First-principles data

vanadium oxyphosphate (VPO5) (P4/nmm, tetragonal), 2D sheet, 1-layer slab
functional: PET-OMAD-S+D3(BJ) (machine-learned potential)
cleaving energy: 0.43 J m⁻²

MgCaP2Se6 (R3, rhombohedral), 2D sheet, 2 layers thick
functional: HSE06+D3
cleaving energy: 0.19 J m⁻²

ZrTeS4 (P2/m, monoclinic), 2D sheet, 1-layer slab
functional: rVV10
cleaving energy: 0.35 J m⁻²

aluminum monoselenide (AlSe) (P63mc, hexagonal), 2D sheet, 2 layers thick
functional: PET-MAD-S 1.6+D3(BJ) (machine-learned potential)
cleaving energy: 0.26 J m⁻²

Cr2Te2BrI (Pmm2), sheet, 2 layers
functional: r2SCAN+D3(BJ)
cleaving energy: 0.31 J m⁻²

Sn4TiS5Se5 (Cm, monoclinic), 2D sheet, 2 layers thick
functional: r2SCAN+rVV10
cleaving energy: 0.29 J m⁻²

PtHfSe2Te2 (Cm, monoclinic), 2D sheet, 1-layer slab
functional: r2SCAN+D3(BJ)-ATM
cleaving energy: 0.28 J m⁻²

HfS2 (R-3m), sheet, 1 layer
functional: HSE06+D3
cleaving energy: 0.22 J m⁻²

orthorhombic silicon diarsenide, 2D sheet, 3 layers thick
functional: rVV10
cleaving energy: 0.44 J m⁻²

InSb3S6 (P21/m, monoclinic), 2D sheet, 1-layer slab
functional: rVV10
cleaving energy: 0.44 J m⁻²

orange mercury(II) iodide (I41/amd, tetragonal), 2D sheet, 1-layer slab
functional: rVV10
cleaving energy: 0.34 J m⁻²

TeSe2 (C2, monoclinic), 2D sheet, 5 layers thick
functional: r2SCAN+D3(BJ)
cleaving energy: 0.39 J m⁻²

Co2Te2ClBr (Pmm2, orthorhombic), 2D sheet, 2 layers thick
functional: rVV10
cleaving energy: 0.42 J m⁻²

ZrTiI4 (Cm), sheet, 1 layer
functional: HSE06+D3
cleaving energy: 0.20 J m⁻²

Nb2CSSe (P3m1, trigonal), 2D sheet, 2 layers thick
functional: rVV10
cleaving energy: 0.55 J m⁻²

CoC4N2H8O4 (C2/m, monoclinic), 2D sheet, 1-layer slab
functional: MACE-MPA-0+D3(BJ) (machine-learned potential)
cleaving energy: 0.45 J m⁻²

InSbS4 (P2/m), sheet, 3 layers
functional: r2SCAN+rVV10
cleaving energy: 0.29 J m⁻²

Sb4STe5 (Cm, monoclinic), 2D sheet, 2 layers thick
functional: SevenNet-0+D3(BJ) (machine-learned potential)
cleaving energy: 0.42 J m⁻²

SrI2 (R-3m), sheet, 2 layers
functional: r2SCAN+D4
cleaving energy: 0.11 J m⁻²

Ni3RhSe8 (P-3m1, trigonal), 2D sheet, 1-layer slab
functional: r2SCAN+rVV10
cleaving energy: 0.61 J m⁻²

Ag2TeI6 (P-31m, trigonal), 2D sheet, 2 layers thick
functional: HSE06+D3
cleaving energy: 0.14 J m⁻²

ZnSbI (Cmcm), sheet, 2 layers
functional: rVV10
cleaving energy: 0.29 J m⁻²

TeAsI (P21/m), sheet, 1 layer
functional: rVV10
cleaving energy: 0.34 J m⁻²

antimony tritelluride (Sb2Te3) (P-3m1, trigonal), 2D sheet, 1-layer slab
functional: SCAN+rVV10
cleaving energy: 0.28 J m⁻²